Calculated properties

[HSE12s] orthorhombic Cu2ZnGeS2Se2 [Pmn2_1], (110) face, 10.0 Å slab: electron affinity χ = 3.5 eV
[HISS] monoclinic ZrNbNiP [P2_1/m], (010) face, 5.3 Å slab: electronic density of states near the Fermi level (within about 0.2 eV) = 0.534 states/eV per atom
[HISS] monoclinic Cd2Zn3SSe4 [C2], (100) face, 4.6 Å slab: electron affinity χ = 4.2 eV
[hybrid DFT (HSE06)] orthorhombic cadmium germanium nitride [Pna2_1]: mean atomic volume = 13 Å³ per atom
[DFT (r2SCAN)] rhombohedral SrZrPI [R3m], (11-20) face, 8.1 Å slab: ionization potential = 2.3 eV
[MACE-MPA-0 (machine-learned potential)] cubic MgGa3 [Pm-3m], Ga_i^×, 32-atom cell, Ga-rich growth conditions: defect formation energy = 0.6 eV
[OFR2] cubic Ba2CaMnO6 [Fm-3m], Ru_Mn, 1 of 4 replaced: electronic density of states near the Fermi level (within about 0.4 eV) = 0.650 states/eV per atom, degree of spin polarisation around EF = 50.24 %, net μ_spin per cell = 5.025 μB, largest local spin magnetic moment μ_spin = 1.635 μB
[hybrid DFT (HSE06)] ScZr2Fe, (001) film, about 8 Å thick (on the ordered crystal's own axes), with Ru for the outermost Fe: electronic density of states near the Fermi level (within about 0.2 eV) = 0.891 states/eV per atom
[optPBE-vdW] tetragonal CaPd4Sn2 [I4/mcm], (101) face, 8.7 Å slab: E_vac − EF = 4.3 eV
[DFT (PBEsol)] monoclinic Sr2UCu2S5 [C2/m], (010) face, 5.9 Å slab: E_vac − EF = 3.5 eV
[HISS] hexagonal Hf4SnC2Bi [P-6m2] (remark: doubtful): electronic density of states near the Fermi level (within about 0.4 eV) = 0.309 states/eV per atom
[HSE03] monoclinic FePtNi [C2], (100) face, 8.5 Å slab (remark: doubtful: it includes the strain energy of another functional's geometry): surface formation energy = 1.7 J/m^2
[DFT (PBEsol)] tetragonal CuIn [I4/m], (100) face, 4.7 Å slab: calculated E_gap = 0.0 eV
[DFT (PBEsol)] PtNi3Ge2Si2 [P4mm]: cell length a = 3.265 Å, c-axis length = 9.667 Å, calculated density = 9.227 g/cm³, mean nearest-neighbor separation = 2.358 Å, avg. distance from Ni to its 6 NNs = 2.439 Å
[SCAN+rVV10] rhombohedral GaGeSe [R-3m]: calculated Eg (direct) = 0.551 eV
[DFT (r2SCAN)] TiNb3S6 [P6322]: largest local spin magnetic moment μ_spin = 0.846 μB
[DFT (r2SCAN)] rhombohedral Pd2AgCuIn [R3m]: electronic density of states near the Fermi level (within about 0.4 eV) = 0.455 states/eV per atom
[vdW-DF2] hexagonal dihafnium silicide [P-62m], (10-10) face, 12.5 Å slab (remark: doubtful: it includes the strain energy of another functional's geometry): surface formation energy = 1.9 J/m^2
[DFT (LDA)] triclinic Sr5RhAg2 [P-1], Au_Rh, 1 of 4 replaced: electronic density of states near the Fermi level (within about 0.4 eV) = 0.632 states/eV per atom
[DFT (r2SCAN)] Cs2UO2Cl4 [C2/m], N substituting for O, 12.5% N (remark: doubtful: differences from other cells or methods may come from unequal k-meshes, smearings or other settings): largest local spin magnetic moment μ_spin = 0.414 μB
[hybrid DFT (HSE06)] BaAu2SnSeS3 [P1]: avg. distance from Se to its 2 NNs = 2.492 Å
[DFT (r2SCAN)] Sr4Mg3Zn2, (110) film, about 8 Å thick (on the ordered crystal's own axes), with In for the outermost Zn: electronic density of states near the Fermi level (within about 0.2 eV) = 0.853 states/eV per atom
[hybrid DFT (HSE06)] monoclinic BaSrCuSi2O7 [P2_1]: formation energy from the elements = -2.7 eV atom⁻¹
[PET-MAD-S 1.6 (machine-learned potential)] tetragonal MgYPd2 [P4/mmm], Vac_Mg^×, vs. pure elements, 32 atoms/cell: defect formation energy = 2.0 eV
[PET-OMAD-S (machine-learned potential)] YPt2Ge [P63/mmc], neutral Ge-on-Y antisite, 32-atom cell, from the pure elements: defect formation energy = 3.0 eV
[hybrid DFT (HSE06)] orthorhombic BaSrRhH5 [Imm2]: energy relative to the composition-weighted average of Sr2RhH5 and Ba2RhH5 in their I4mm forms = 11.05 meV per atom
[hybrid DFT (HSE06)] trigonal ordered Cd0.75Hg0.25Te [P3m1], (11-20) face, 6.9 Å slab: electron affinity χ = 3.5 eV
[DFT (LDA)] trigonal cesium nonachlorodibismuthate [P321], (0001) face, 9.4 Å slab: electron affinity χ = 3.6 eV
[hybrid DFT (HSE06)] Ti5As3 [P63/mcm], neutral Ti vacancy (5-fold site), 32-atom cell, Ti-rich (remark: doubtful: it includes the strain energy of another functional's geometry): defect formation energy = 1.3 eV
[hybrid DFT (HSE06)] PbSnS2 [P3m1], Sb substituting for Pb, 1 in 9: calculated maximum bandgap in the neighbourhood of the Fermi energy = 0.336 eV, calculated gap between the highest occupied and lowest unoccupied levels = 0.000 eV [observed: undoped PbSnS2 (Pnma): optical gap = 1.05 eV]
[DFT (PBEsol)] hexagonal Sc5Si3 [P6_3/mcm], As_Sc (8-fold site), 1 of 20 replaced: substitutional energy = 1.6 eV
[WC] tetragonal Co2PtNi [I4/mmm], (100) face, 7.2 Å slab: electronic density of states near the Fermi level (within about 0.2 eV) = 1.449 states/eV per atom, degree of spin polarisation around EF = -73.77 %, largest local spin magnetic moment μ_spin = 1.972 μB